1. Sn$_3$Ge$_3$Se$_2$Te$_4$ in #8, 6 GPa: rVV10 (remark: without LO-TO splitting) highest optical phonon frequency at Γ 171 cm-1
2. Cu$_2$MgSiO$_4$ in #12: r2SCAN (remark: without LO-TO splitting) highest optical phonon frequency at Γ 790 cm-1
3. CaSn$_2$Se$_3$ in #71, +0.75% shear deformation between [001] and [010]: PBEsol (remark: without LO-TO splitting) highest optical phonon frequency at Γ 186 cm-1
4. PtNiSe$_4$ in #10, with the lattice vectors of PtNiS$_4$: HSE06+D3(BJ) (remark: without LO-TO splitting) highest optical phonon frequency at Γ 341 cm-1
5. KGaSnSeS$_3$ in #1, with the lattice vectors of KGaGeSeS$_3$: HSE06 (remark: without LO-TO splitting) highest optical phonon frequency at Γ 376 cm-1
6. Pd$_2$PtAg in #123: N12 (remark: without LO-TO splitting) highest optical phonon frequency at Γ 198 cm-1
7. ZnPbSn2P3Sb in P1, -1% biaxial strain in the (100) plane: r2SCAN (remark: without LO-TO splitting) highest optical phonon frequency at Γ 338 cm-1
8. CoPdCu$_2$In in #156: r2SCAN (remark: not the ground state; without LO-TO splitting) highest optical phonon frequency at Γ 258 cm-1